{"formula": "Hf5Ga3", "sg": "P63/mcm", "case": "neutral Ga vacancy, 32-atom cell", "xc": "PBEsol", "DOS near EF (about ±0.4 eV) [states/eV per atom]": 0.789}